hexagonal BaErCd4 (P6/mmm) by r²SCAN → heat of formation -0.38 eV/atom
hexagonal CaSc4Si3O13 (P63) by r²SCAN → heat of formation -3.44 eV/atom
α-Ca2SiO4 (P-3m1) by r²SCAN → heat of formation -3.22 eV/atom; vs experimental value: Ca2SiO4 (beta, P21/c): formation enthalpy = -2307.5 kJ/mol, or -3.4165 eV/atom
cubic PdGa2 (Fm-3m) by r²SCAN → heat of formation -0.44 eV/atom
tetragonal MgFe3Cr8O16 (P-4m2) by r2SCAN+U → heat of formation -2.28 eV/atom
olivine Lu2ZnS4 by HSE06 → heat of formation -1.87 eV/atom
Y5Co2Au (I4/mcm) by r²SCAN → heat of formation -0.29 eV/atom
rhombohedral SrBi2Te4 (R-3m) by r2SCAN+rVV10 → heat of formation -0.74 eV/atom
hexagonal PrZnSn (P63/mmc) by r²SCAN → heat of formation -0.74 eV/atom
tetragonal CuMg2InS4 (I-42m) by r²SCAN → heat of formation -1.13 eV/atom
orthorhombic Sc5Ru (Cmmm) by r²SCAN → heat of formation -0.09 eV/atom
triclinic Ca4Ti3SnSi4O20 (P-1) by r²SCAN → heat of formation -3.18 eV/atom
cubic LiCu (Fd-3m) by r²SCAN → heat of formation 0.01 eV/atom
trigonal CaBe2As2 (P-3m1) by r²SCAN → heat of formation -0.76 eV/atom
tetragonal Rb2MgSiTe4 (I-42m) by r²SCAN → heat of formation -0.89 eV/atom
monoclinic Fe2Co5 (C2/m) by r²SCAN → heat of formation -0.12 eV/atom
orthorhombic Mo4N3 (Imm2) by r²SCAN → heat of formation -0.46 eV/atom
orthorhombic Ti3WN6 (Cmc21) by r²SCAN → heat of formation -1.11 eV/atom
rhombohedral CaMo6Se8 (R-3) by r2SCAN+rVV10 → heat of formation -0.83 eV/atom
CsTaN2 (I-42d) by HSE06 → heat of formation -0.96 eV/atom
ZrSi2-type LuGe2 by GGA-PBEsol → heat of formation -0.64 eV/atom
rhombohedral Sr2NiSi (R3m) by r²SCAN → heat of formation -0.38 eV/atom
zinc-blende HgSe (F-43m) by GGA-PBEsol → heat of formation -0.21 eV/atom; vs experimental value: formation enthalpy = -58.6 kJ/mol, or -0.304 eV/atom (sphalerite)
orthorhombic Sc4Ni2C5 (Pmm2) by r²SCAN → heat of formation -0.54 eV/atom